Calculated properties

[DFT-PBE] tetragonal KBa4Sb3O (I4/mcm, #140): magnetization M = 0.00 Bohr magnetons per atom
[DFT-r2SCAN] tetragonal Li2BeGeS4 (I-4, #82): magnetization M = 0.00 Bohr magnetons per atom
[DFT-r2SCAN] orthorhombic Cu2MgSiS4 (Cmcm, #63): magnetization M = 0.00 Bohr magnetons per atom
[DFT-HSE06] triclinic Na3LiRe4O16 (P-1, #2): magnetization M = 0.00 Bohr magnetons per atom
[r2SCAN+rVV10] Cd2AuInSe4 (I-4): magnetization M = 0.00 Bohr magnetons per atom
[r2SCAN+U] LuCrF6 (Imma): magnetization M = 0.00 Bohr magnetons per atom
[r2SCAN+rVV10] hexagonal Ba3Ca3InBi2 (P-62m, #189): magnetization M = 0.11 Bohr magnetons per atom
[DFT-r2SCAN] monoclinic AgLaSe2 (P21/c, #14): magnetization M = 0.00 Bohr magnetons per atom
[DFT-r2SCAN] Ca2HgO3 (Amm2): magnetization M = 0.00 Bohr magnetons per atom
[r2SCAN+rVV10] orthorhombic La2GeI2 (Pmc21, #26): magnetization M = 0.00 Bohr magnetons per atom
[DFT-r2SCAN] orthorhombic TiRe2Co3P3 (Amm2, #38): magnetization M = 0.22 Bohr magnetons per atom
[DFT-PBE] NaAlH4 (I-4): magnetization M = 0.00 Bohr magnetons per atom
[DFT-PBE] orthorhombic Rh2TiSi (Pnma, #62): magnetization M = 0.00 Bohr magnetons per atom
[r2SCAN+rVV10] Rb3VCl5 (P63/mcm): magnetization M = 0.00 Bohr magnetons per atom
[DFT-r2SCAN] orthorhombic HoNiAl2 (Cmcm, #63) (remark: 4f moments left out): magnetization M = 0.00 Bohr magnetons per atom
[r2SCAN+D4] orthorhombic RhO(OH) (Fdd2, #43): magnetization M = 0.00 Bohr magnetons per atom
[r2SCAN+U] trigonal Fe2PdO6 (P312, #149): magnetization M = 0.00 Bohr magnetons per atom
[DFT-PBE] cubic VMnOsSi (F-43m, #216): magnetization M = 0.00 Bohr magnetons per atom
[r2SCAN+rVV10] CsAl3F10 (C2/m): magnetization M = 0.00 Bohr magnetons per atom
[DFT-r2SCAN] Au2In3Sb (I-42d): magnetization M = 0.00 Bohr magnetons per atom
[DFT-HSE06] orthorhombic Cs4PbSnBi4 (I222, #23): magnetization M = 0.00 Bohr magnetons per atom
[DFT-PBE] orthorhombic Li3FeN2 (Ibam, #72): magnetization M = 0.00 Bohr magnetons per atom
[r2SCAN+rVV10] cubic Na6PS5I (F-43m, #216): magnetization M = 0.00 Bohr magnetons per atom
[DFT-r2SCAN] ScRh2Si2 (I4/mmm): magnetization M = 0.00 Bohr magnetons per atom
[DFT-r2SCAN] hexagonal Ta2V3B4 (P-6m2, #187): magnetization M = 0.00 Bohr magnetons per atom
[DFT-PBE] orthorhombic Pr2Co2SiC (Immm, #71) (remark: 4f moments left out): magnetization M = 0.00 Bohr magnetons per atom
[DFT-r2SCAN] hexagonal V3Mo2GaC4 (P63/mmc, #194): magnetization M = 0.00 Bohr magnetons per atom
[DFT-r2SCAN] tetragonal Mn6OsIr6 (I4mm, #107): magnetization M = 0.00 Bohr magnetons per atom
[r2SCAN+U] Sr2FeTeO6 (P21/c): magnetization M = 0.00 Bohr magnetons per atom
[DFT-r2SCAN] rhombohedral TlLa2CuO6 (R-3, #148): magnetization M = 0.00 Bohr magnetons per atom
[DFT-r2SCAN] orthorhombic V3Fe4Cu (Cmmm, #65) (remark: the magnetic order is undecided): magnetization M = 0.15 Bohr magnetons per atom
[DFT-r2SCAN] orthorhombic Lu2Mg3Co2 (Cmmm, #65): magnetization M = 0.00 Bohr magnetons per atom